Computed values

Formula & Symmetry & Case & Theory & Remark & K$_{0}$ [GPa] \\
\hline
RhCoIr$_{2}$Ba$_{2}$B$_{4}$ & C222, no. 21 & - & HSE06 hybrid DFT & - & 103 \\
VMoS$_{3}$Te & P3m1, no. 156 & - & rVV10 & - & 50 \\
barium magnesium oxide (Ba$_{3}$MgO) & Pm$\bar{3}$m, no. 221 & - & SevenNet-l3i5 (machine-learned potential) & - & 12 \\
AlLuIn$_{2}$Se$_{2}$S$_{4}$ & P1, no. 1 & - & DFT (PBEsol) & - & 77 \\
NbCoGa2 & P4/mmm & - & DFT (PBEsol) & - & 177 \\
intermetallic LaIrCo$_{2}$ & C2/m, no. 12 & - & DFT (PBEsol) & doubtful: it relaxed to a cell whose proportions differ from the given one's by over 8% & 129 \\
hafnium vanadium boride (HfVB$_{4}$) & Pmma, no. 51 & superlattice with 2/2 periodicity & PET-OMat-S (machine-learned potential) & - & 260 \\
AuRb$_{5}$O$_{2}$Te & P4/mmm, no. 123 & - & DFT (PBEsol) & - & 22 \\
NaK$_{2}$IBr$_{2}$ & Immm, no. 71 & - & vdW-DF & - & 17 \\
V$_{2}$W$_{2}$CN$_{3}$ & Cmmm, no. 65 & - & DFT (PBEsol) & - & 354 \\
ZnHgCd$_{2}$STe$_{3}$ & Amm2, no. 38 & - & Stillinger-Weber (force field) & - & 50 \\
cesium osmium fluoride (CsOsF$_{6}$) & R$\bar{3}$m, no. 166 & - & HISS & - & 12 \\
Hg$_{4}$SSe$_{2}$Te & I$\bar{4}$2m, no. 121 & - & Stillinger-Weber (force field) & - & 53 \\
Al$_{3}$GaAs$_{3}$Sb & Amm2, no. 38 & - & DFT (PBEsol) & - & 65 \\
lanthanum rhodium lead silicide (La$_{4}$Rh$_{4}$PbSi$_{3}$) & I4mm, no. 107 & - & PET-MAD-S 1.6 (machine-learned potential) & - & 53 \\
Pb$_{2}$Cs$_{2}$BrCl$_{5}$ & Cm, no. 8 & - & DFT (PBEsol) & - & 19 \\
sodium bismuth selenide (Na$_{3}$BiSe$_{4}$) & Cmmm, no. 65 & - & r2SCAN meta-GGA & doubtful: it relaxed to a cell whose proportions differ from the given one's by over 8% & 31 \\
SiPtO$_{4}$ & P2/m, no. 10 & - & MACE-MPA-0 (machine-learned potential) & doubtful & 249 \\
intermetallic Nb$_{3}$Al$_{5}$ & Cmmm, no. 65 & - & PET-OMAD-S (machine-learned potential) & - & 129 \\
intermetallic Ba$_{2}$LaAu & P4/mmm, no. 123 & - & HSE06 hybrid DFT & - & 21 \\
titanium tungsten phosphide (TiWP$_{2}$) & P$\bar{3}$m1, no. 164 & - & HSE06 hybrid DFT & - & 205 \\
Hg$_{5}$Mg$_{2}$STe$_{6}$ & R3m, no. 160 & - & PET-OMat-S (machine-learned potential) & - & 34 \\
Sc6Ni2PdZn3 & Cmmm & - & r2SCAN meta-GGA & - & 97 \\
lithium indium oxide (Li$_{5}$InO$_{4}$) & C2/m, no. 12 & - & MACE-MPA-0+D3(BJ) (machine-learned potential) & - & 87 \\